First-principles data

With HSE06 hybrid DFT, we obtain for a (110) slab of half-Heusler LiZnAs (F-43m) (d<sub>slab</sub> = 12.5 Å) an EA of 2.80 eV.
With DFT (PBEsol), we obtain for a (001) slab of RhAsS (P2<sub>1</sub>3) (d<sub>slab</sub> = 14.4 Å) an EA of 4.77 eV.
Calculations on a sheet of WMo<sub>2</sub>Se<sub>3</sub>Te<sub>3</sub> (Cm) (2-layer) with vdW-DF-cx (remark: doubtful) yield an EA of 3.58 eV.
Calculations on a sheet of Ge<sub>6</sub>SnSe<sub>8</sub> (R-3) (2-layer) with rVV10 yield an EA of 5.06 eV.
Calculations on a (100) slab of Mg<sub>2</sub>SnSiAs<sub>4</sub> (I-4) (d<sub>slab</sub> = 6.0 Å) with r2SCAN meta-GGA yield an EA of 3.93 eV.
With r2SCAN+rVV10, we obtain for a (001) slab of scandium selenide (ScSe<sub>2</sub>) (C2/m) (d<sub>slab</sub> = 20.9 Å) an EA of 4.51 eV.
With r2SCAN meta-GGA, we obtain for the (11-20) surface of BaAgP (P63/mmc) (8.9 Å film) an EA of 2.46 eV.
With r2SCAN+D3(BJ), we obtain for a sheet of Zr<sub>2</sub>Se<sub>3</sub>Te (Cc) (1L) an EA of 5.02 eV.
With HSE06 hybrid DFT, we obtain for a (100) slab of KLi<sub>2</sub>SbSe<sub>4</sub> (I-42m) (d<sub>slab</sub> = 7.0 Å) an EA of 3.61 eV.
Calculations on the (11-20) surface of BaCdOS (P63mc) (4.2 Å film) with r2SCAN meta-GGA yield an EA of 1.89 eV.
Calculations on a (100) slab of CsO<sub>2</sub>Cl (Cmcm) (d<sub>slab</sub> = 9.7 Å) with DFT (PBEsol) yield an EA of 2.28 eV.
Calculations on a sheet of HfZrS<sub>2</sub>Se<sub>2</sub> with DFT (PBEsol) yield an EA of 5.14 eV.